DFT results

Within DFT (r2SCAN), LiTiIrSi (space group F-43m, No. 216) is found to have a theoretical least direct gap with spin-orbit coupling of 1.85 eV.
NbNiPt2 (space group Pmmn) was studied in DFT (r2SCAN), where its unscreened plasma energy of free electrons equals 3.88 eV, its least unscreened plasma energy over polarisations equals 2.78 eV, its lowest plasmon equals 13.54 eV, its sunlight absorbed by an opaque piece equals 41 %, its daylight through a 10 nm film equals 12 % and its width of hyperbolic range equals 0.00 eV.
La₃CuAg₃ (space group Imm2, No. 44) was studied in DFT (r2SCAN), where its net moment equals 0.09 μB per atom.
Within DFT (r2SCAN), Y₅MgRu₄ (space group P4/mmm, No. 123) (remark: metallic, and in good metals electrons carry most of the heat) is found to have a bulk over shear modulus of 2.04, a longitudinal sound speed of 4.43 km/s, a transverse sound speed of 2.41 km/s, a mean sound speed of 2.69 km/s, a Debye temperature of 289 K and a minimum lattice thermal conductivity of 0.67 W/(m K).